Relaxed structures from a DFT study of Ge on La's site next to a vacancy of O in La2O3 (P-3m1); on the O site with 4 La at 2.37 to 2.45 Å

They can include metastable forms, forms that only their symmetry keeps from distorting, and reference structures, such as a clean host or a free molecule. Many lattices were held, and may come from another functional. Learned potentials proposed many of the starting structures, and made any amorphous part.

A supercell with the defect (1 Ge, 95 La and 143 O atoms, charge -1), relaxed in r2SCAN:
239
Lattice="-11.8057 0 -12.254 11.8057 0 -12.254 -11.8057 -13.6321 0" pbc="T T T"
La -5.893 -7.916 -22.991
La -3.926 -4.539 -23.004
La -1.966 -1.121 -22.99
O -7.847 -9.103 -22.406
O -9.834 -12.498 -22.348
O -5.904 -5.65 -22.34
O -3.934 -2.267 -22.324
O -0.004 -2.279 -22.341
O -11.803 -11.363 -20.614
O -7.867 -11.398 -20.582
O -9.866 -7.956 -20.581
O -5.874 -7.901 -20.56
O -3.917 -4.531 -20.545
O -1.965 -1.103 -20.536
O 1.961 -1.11 -20.537
La -13.781 -12.426 -19.875
La -7.859 -9.085 -19.916
La -3.947 -9.076 -19.872
La -5.911 -5.664 -19.882
La -1.965 -5.698 -19.899
La -3.914 -2.282 -19.898
La 0.002 -2.278 -19.904
La -9.852 -12.446 -19.832
La -11.779 -9.148 -19.804
O -14.124 -10.128 -18.489
O -9.484 -10.025 -18.483
O -5.898 -10.219 -18.397
O -11.793 -6.852 -18.385
O -7.836 -6.779 -18.4
O -3.92 -6.811 -18.375
O -0.002 -6.818 -18.369
O -5.899 -3.403 -18.391
O -1.958 -3.384 -18.365
O 1.971 -3.408 -18.365
O -7.916 -13.624 -18.35
O 0.001 -0.228 -18.304
O -15.569 -13.546 -18.245
Ge -11.829 -12.117 -17.153
La -15.758 -11.297 -16.964
La -3.96 -11.37 -16.874
La -7.965 -11.333 -16.896
La -13.746 -8.025 -16.854
La -9.854 -8.02 -16.853
La -5.913 -7.959 -16.861
La -1.97 -7.971 -16.871
La -7.882 -4.553 -16.872
La -3.947 -4.568 -16.871
La 0.005 -4.602 -16.861
La -1.943 -1.244 -16.893
La 1.956 -1.214 -16.865
La -5.894 -1.129 -16.875
La 5.902 -1.124 -16.878
O -10.084 -12.48 -16.291
O -17.698 -12.482 -16.233
O -5.946 -12.476 -16.229
O -15.781 -9.082 -16.187
O -7.835 -9.097 -16.163
O -3.938 -9.099 -16.213
O 0.002 -9.095 -16.203
O -9.838 -5.692 -16.214
O -5.909 -5.682 -16.209
O -1.98 -5.696 -16.208
O 1.983 -5.698 -16.204
O -0.005 -2.36 -16.179
O -7.854 -2.261 -16.218
O -3.951 -2.298 -16.221
O 3.954 -2.288 -16.212
O -11.805 -8.992 -16.122
O -15.579 -11.451 -14.569
O -7.96 -11.404 -14.47
O 1.971 -1.165 -14.46
O -1.992 -1.085 -14.5
O -3.958 -11.373 -14.421
O -13.814 -7.952 -14.398
O -1.969 -7.963 -14.425
O 1.977 -7.967 -14.42
O -9.799 -7.944 -14.387
O -5.876 -7.94 -14.41
O 0 -4.605 -14.402
O -11.809 -4.544 -14.424
O -7.871 -4.535 -14.427
O -3.934 -4.541 -14.424
O 3.936 -4.546 -14.422
O -9.833 -1.139 -14.425
O -5.889 -1.123 -14.441
O 5.903 -1.124 -14.435
La -9.871 -12.554 -13.785
La -17.651 -12.483 -13.798
La -5.95 -12.489 -13.79
La -1.976 -12.494 -13.769
La -15.751 -9.132 -13.765
La -3.932 -9.094 -13.757
La 0.002 -9.103 -13.761
La -11.805 -9.03 -13.799
La -13.777 -5.688 -13.771
La -9.834 -5.678 -13.769
La -5.903 -5.677 -13.758
La -1.982 -5.701 -13.756
La 1.983 -5.699 -13.753
La -11.804 -2.27 -13.763
La -7.86 -2.264 -13.765
La -3.933 -2.268 -13.773
La -0.016 -2.304 -13.757
La 3.945 -2.274 -13.762
La 7.87 -2.269 -13.768
La -7.852 -9.102 -13.746
La -13.756 -12.542 -13.617
O -11.804 -11.34 -13.494
O -15.708 -13.618 -12.296
O -17.623 -10.288 -12.329
O -5.937 -10.243 -12.282
O -1.965 -10.229 -12.28
O 1.964 -10.24 -12.282
O -11.813 -6.804 -12.284
O -3.932 -6.791 -12.263
O 3.94 -6.789 -12.262
O -13.784 -3.404 -12.252
O -9.832 -3.404 -12.254
O -5.904 -3.386 -12.267
O -1.968 -3.385 -12.269
O 5.909 -3.387 -12.263
O -11.807 -0.02 -12.254
O -7.849 -0.012 -12.254
O 3.896 -0.014 -12.304
O -14.041 -10.124 -12.156
O 0.003 -6.857 -12.23
O -15.764 -6.806 -12.228
O -7.842 -6.795 -12.233
O 1.966 -3.409 -12.243
O -0.02 -0.295 -12.217
O 7.859 -0.017 -12.242
O -9.6 -10.095 -12.122
La -3.951 -11.375 -10.761
La 0.003 -11.367 -10.756
La -11.789 -11.329 -10.835
La -7.898 -11.319 -10.759
La -13.809 -7.972 -10.759
La -9.811 -7.967 -10.759
La -11.808 -4.555 -10.753
La -19.674 -11.393 -10.747
La -15.732 -11.325 -10.723
La -1.935 -7.968 -10.731
La 1.956 -7.97 -10.738
La -5.9 -7.926 -10.735
La 0.011 -4.571 -10.723
La -7.875 -4.537 -10.742
La -3.927 -4.543 -10.742
La 3.929 -4.537 -10.739
La -1.933 -1.171 -10.713
La 1.945 -1.161 -10.741
La -9.842 -1.127 -10.732
La -5.905 -1.132 -10.74
La 5.911 -1.132 -10.745
O -17.7 -12.506 -10.079
O -13.731 -12.496 -10.139
O -9.874 -12.498 -10.13
O -5.93 -12.505 -10.099
O -1.981 -12.486 -10.097
O -11.811 -9.101 -10.131
O -3.934 -9.089 -10.125
O 0.009 -9.113 -10.077
O -13.777 -5.68 -10.087
O -9.836 -5.671 -10.087
O -5.896 -5.656 -10.083
O -1.965 -5.685 -10.086
O 1.974 -5.687 -10.086
O -7.87 -2.261 -10.075
O -3.942 -2.269 -10.08
O 3.953 -2.261 -10.074
O -15.781 -9.066 -10.02
O -7.832 -9.057 -10.027
O 0.006 -2.331 -10.013
O -15.723 -11.365 -8.276
O -11.804 -11.353 -8.3
O -3.968 -11.393 -8.345
O -7.89 -11.35 -8.293
O -13.767 -7.957 -8.297
O -9.846 -7.955 -8.297
O -1.917 -7.962 -8.301
O -5.923 -7.918 -8.293
O -11.807 -4.555 -8.297
O 0.006 -4.576 -8.267
O -7.879 -4.531 -8.292
O -3.919 -4.538 -8.302
O 3.925 -4.533 -8.299
O -5.907 -1.13 -8.279
O -1.959 -1.135 -8.274
O 1.968 -1.134 -8.286
O 5.936 -1.116 -8.254
La -13.754 -12.49 -7.652
La -9.859 -12.495 -7.653
La -5.938 -12.47 -7.668
La -11.809 -9.099 -7.652
La -3.926 -9.073 -7.666
La -17.711 -12.484 -7.635
La -7.872 -9.063 -7.631
La -9.833 -5.683 -7.644
La -5.891 -5.662 -7.629
La -1.963 -5.71 -7.623
La 1.973 -5.716 -7.625
La -7.879 -2.256 -7.635
La -3.937 -2.274 -7.631
La 0.009 -2.301 -7.607
La 3.941 -2.269 -7.63
O -3.967 -6.78 -6.154
O -11.799 -13.619 -6.121
O -7.869 -13.622 -6.125
O -5.868 -10.256 -6.104
O -13.754 -10.224 -6.121
O -9.849 -10.225 -6.118
O -7.883 -6.815 -6.125
O -5.895 -3.407 -6.135
O -1.969 -3.412 -6.116
O 1.977 -3.399 -6.118
O -3.943 -0.003 -6.105
La -11.811 -11.366 -4.62
La -7.872 -11.369 -4.621
La -9.836 -7.97 -4.616
La -5.902 -7.941 -4.61
La -7.863 -4.555 -4.617
La -3.921 -4.553 -4.618
La 0.001 -4.569 -4.609
La -1.97 -1.138 -4.619
La 1.97 -1.139 -4.617
O -13.785 -12.496 -3.955
O -7.866 -9.098 -3.96
O -5.899 -5.678 -3.954
O -1.964 -5.707 -3.967
O -3.936 -2.271 -3.959
O 0.002 -2.279 -3.962
O -9.835 -12.498 -3.95
O -11.808 -11.376 -2.171
O -7.848 -11.372 -2.17
O -5.925 -7.946 -2.157
O -3.932 -4.543 -2.171
O -1.966 -1.135 -2.172
La -9.829 -12.496 -1.511
La -7.868 -9.1 -1.502
La -5.904 -5.683 -1.504
